Computed values

Calculations on Au₂ZrSn (I4/mmm, No. 139) with DFT-r2SCAN yield a minimum gold–tin bond distance d_min of 3.04 angstrom and a minimum gold–zirconium bond distance d_min of 3.04 angstrom.
With r2SCAN+rVV10, we obtain for C₁₁H₁₂ClN (P2₁, No. 4) a minimum hydrogen–nitrogen bond distance d_min of 1.04 angstrom, a minimum carbon–hydrogen bond distance d_min of 1.08 angstrom, a dNN(C–C) of 1.37 angstrom and a minimum hydrogen–chlorine bond distance d_min of 2.13 angstrom.
With DFT-r2SCAN, we obtain for BaRu₂Xe₅F₂₂ (Fmmm, No. 69) a minimum ruthenium–fluorine bond distance d_min of 1.86 angstrom, a minimum xenon–fluorine bond distance d_min of 2.01 angstrom and a minimum barium–fluorine bond distance d_min of 2.75 angstrom.
Calculations on Ca5YPd6 (Cmmm) with DFT-r2SCAN yield a minimum yttrium–palladium bond distance d_min of 2.95 angstrom and a minimum calcium–palladium bond distance d_min of 2.98 angstrom.
With DFT-r2SCAN, we obtain for Ta₄ZnGeC₂ (P6̄m2, No. 187) a minimum tantalum–carbon bond distance d_min of 2.17 angstrom, a minimum tantalum–germanium bond distance d_min of 2.69 angstrom and a minimum tantalum–zinc bond distance d_min of 2.83 angstrom.
With r2SCAN+U, we obtain for Rb₂PbPu₃O₁₂ (P1̄, No. 2) a minimum plutonium–oxygen bond distance d_min of 1.77 angstrom, a minimum lead–oxygen bond distance d_min of 2.63 angstrom and a minimum rubidium–oxygen bond distance d_min of 2.76 angstrom.
With DFT-r2SCAN, we obtain for YScMg6 (P4/mmm) a dNN(Mg–Mg) of 3.17 angstrom, a minimum scandium–magnesium bond distance d_min of 3.17 angstrom and a minimum yttrium–magnesium bond distance d_min of 3.28 angstrom.
With r2SCAN+rVV10, we obtain for C₁₂H₁₂Br₂N₄O₃ (P2₁, No. 4) a minimum carbon–bromine bond distance d_min of 1.86 angstrom.
Calculations on LaCr₂B₆ (Immm, No. 71) with DFT-r2SCAN yield a dNN(B–B) of 1.78 angstrom, a minimum chromium–boron bond distance d_min of 2.17 angstrom and a minimum lanthanum–boron bond distance d_min of 2.89 angstrom.
Calculations on Gd₂VZnAs₂O₂ (P4̄m2, No. 115) with DFT-r2SCAN yield a minimum gadolinium–oxygen bond distance d_min of 2.28 angstrom, a minimum vanadium–arsenic bond distance d_min of 2.54 angstrom and a minimum zinc–arsenic bond distance d_min of 2.54 angstrom.
Calculations on HgFeCl2 (C2/m) with r2SCAN+U+rVV10 yield a minimum iron–chlorine bond distance d_min of 2.47 angstrom and a dNN(Hg–Hg) of 3.51 angstrom.
Calculations on Mn₂Rh₃Ir₂ (C2/m, No. 12) with DFT-r2SCAN yield a dNN(Ir–Ir) of 2.63 angstrom, a minimum manganese–iridium bond distance d_min of 2.66 angstrom and a minimum manganese–rhodium bond distance d_min of 2.67 angstrom.
Calculations on ZnVF5 (C2/c) with r2SCAN+U yield a minimum vanadium–fluorine bond distance d_min of 1.90 angstrom and a minimum zinc–fluorine bond distance d_min of 1.93 angstrom.
Calculations on Na₂GaPuBr₆ (R3, No. 146) with r2SCAN+U yield a minimum plutonium–bromine bond distance d_min of 2.88 angstrom, a minimum sodium–bromine bond distance d_min of 2.94 angstrom and a minimum gallium–bromine bond distance d_min of 3.05 angstrom.
Calculations on NiRhPtGe (Fmmm) with DFT-r2SCAN yield a minimum nickel–germanium bond distance d_min of 2.43 angstrom, a minimum rhodium–germanium bond distance d_min of 2.50 angstrom and a minimum nickel–platinum bond distance d_min of 2.64 angstrom.
Calculations on Mn₂AlSi (Pmmm, No. 47) with DFT-r2SCAN yield a dNN(Mn–Mn) of 2.60 angstrom, a minimum manganese–silicon bond distance d_min of 2.60 angstrom and a minimum manganese–aluminum bond distance d_min of 2.64 angstrom.